{"compound": "cubic ZnSnF₆", "space_group": "Fm3̄m", "method": "HSE06", "theoretical bandgap [eV]": 6.03}
{"compound": "hexagonal BaGa(BO₃)F₂", "space_group": "P6₃/m", "method": "r²SCAN+rVV10", "ΔE_f [eV atom⁻¹]": -3.10}
{"compound": "Zn2PdV2O8", "space_group": "P-1", "method": "r²SCAN", "theoretical minimum direct energy gap [eV]": 1.55, "theoretical E_g (with SOC) [eV]": 1.46}
{"compound": "monoclinic Fe₅Pd₇Se₈", "space_group": "Pm", "method": "r²SCAN", "ρ_calc [g/cm³]": 8.28, "formation energy with respect to competing phases [meV atom⁻¹]": 104, "atomization energy per atom [eV atom⁻¹]": 3.86, "DOS at the Fermi level [per eV per atom]": 0.47}
{"compound": "Mg4ZnO5", "space_group": "I4/m", "system": "bands: hse06, direction: fastest, kelvin: 600, field: 100, length: 50, alpha: 0.15", "method": "ensemble Monte Carlo (on r²SCAN's valleys corrected by HSE06, with an input set by hand)", "remark": "with an input chosen by hand", "v_drift (electrons, F = 100 kV/cm, T = 600 K) [10⁷ cm/s]": 0.41, "mean electron energy ⟨E⟩ (F = 100 kV/cm, T = 600 K) [eV]": 0.083, "transient electron drift velocity averaged over the initial 50 nm at 100 kV/cm and 600 K [10⁷ cm/s]": 0.39, "MC-simulated electron mobility μ_n along the applied field at T = 600 K [cm2/V·s]": 45}
{"compound": "hexagonal CsKSb", "space_group": "P6₃/mmc", "method": "r²SCAN+rVV10", "G-modulus [GPa]": 11, "Young's modulus of elasticity [GPa]": 28}
{"compound": "rhombohedral Sr₂Mg₂O(BO₃)₂", "space_group": "R3̄m", "method": "r²SCAN, of the electrons alone, at long wavelengths", "Δn": 0.119, "optical refractive index": 1.605}
{"compound": "cubic Zr₃SnO₈", "space_group": "P4̄3m", "method": "r²SCAN", "κ_ph,a (300 K, r2SCAN BTE) [W/(m K)]": 4.17, "b-axis κ_l at room temperature obtained by solving the BTE with the r²SCAN functional [W/(m K)]": 4.17, "lattice thermal conductivity along the c axis at room temperature (BTE, r2SCAN) [W/(m K)]": 4.17, "Λ_50 at room temperature (phonon BTE, r2SCAN) [nm]": 6.3, "mean κ_lat at room temperature with no phonon–isotope scattering (r2SCAN phonon BTE) [W/(m K)]": 4.19, "r2SCAN BTE 4ph share of heat-carrying phonon scattering at room temperature [%]": 11.3}
{"compound": "SiO2", "space_group": "Pm", "system": "(001) surface", "method": "r²SCAN", "remark": "may be polar", "γ_surf [J/m²]": 1.63, "experiment": "SiO2 (phase not stated): mean surface energy 0.3 J/m²"}
{"compound": "rhombohedral Hg₃SnO₂F₆", "space_group": "R3̄m", "system": "(0001) surface", "method": "r²SCAN", "E_vac − E_VBM [eV]": 7.26}
{"compound": "ZnGaAsS", "space_group": "R3m", "method": "an optimally tuned hybrid (PBE-based)", "tuned short-range Fock exchange fraction α [%]": 27.4, "⟨r²⟩ − ⟨r⟩² of the Wannier function used for tuning [Å²]": 3.23}
{"compound": "tetragonal Mn₅Sc₂S₈", "space_group": "I4̄m2", "method": "r²SCAN", "bulk elastic modulus [GPa]": 42}
{"compound": "tetragonal TiPd₅Hg₂", "space_group": "P4/mmm", "method": "r²SCAN", "net magnetic moment μ [μB per atom]": 0.00}
{"compound": "Sc5B4N3", "space_group": "P-3m1", "method": "r²SCAN", "mean atomic volume [Å³ per atom]": 10.7}
{"compound": "Be3TeSe2", "space_group": "Imm2", "method": "r²SCAN+rVV10", "theoretical bandgap [eV]": 2.36}
{"compound": "BiSeCl", "space_group": "Pnma", "method": "HSE06", "theoretical bandgap [eV]": 2.36}
{"compound": "hexagonal MgTa₃N₄", "space_group": "P6₃/mmc", "system": "(0001) surface", "method": "r²SCAN", "γ_surf [J/m²]": 2.73}
{"compound": "orthorhombic LaBiO₂Se", "space_group": "Cmcm", "method": "r²SCAN with the gap of HSE06, with independent particles", "k (film, λ = 633 nm)": 0.00, "real part of the film's complex refractive index at 633 nm": 2.77}
{"compound": "rhombohedral ScTiH₆", "space_group": "R3̄m", "method": "r²SCAN", "net magnetic moment μ [μB per atom]": 0.14}
{"compound": "monoclinic WO₃", "space_group": "P2₁/c", "system": "(012) surface", "method": "r²SCAN", "γ_surf [J/m²]": 1.39}
{"compound": "tetragonal La₂YGa₂Al₃O₁₂", "space_group": "I4₁/acd", "method": "r²SCAN", "mean atomic volume [Å³ per atom]": 11.8}
{"compound": "orthorhombic Pd₂S₃", "space_group": "Pmmn", "method": "r²SCAN+rVV10", "mean atomic volume [Å³ per atom]": 20.7}
{"compound": "orthorhombic Sr₂CuO₃", "space_group": "Immm", "method": "r²SCAN+U, with HSE06's ε∞", "ε_s": 11.6}
{"compound": "orthorhombic Si₂(CN₂)N₂", "space_group": "Cmc2₁", "method": "the Bethe-Salpeter equation for an X-ray absorption spectrum (on r²SCAN's bands)", "σ_abs at the first C K-edge XAS peak (BSE) [Mb]": 13.9}